DFT results

Calculations on Na2Nb2O5F2 (space group I41md) with at 0 K, r²SCAN yield a largest clamped Pockels coefficient r of 45.64 pm/V, a clamped n³r in the best direction of 367.3 pm/V and a largest clamped n³r over the permittivity along the field of 12.66 pm/V.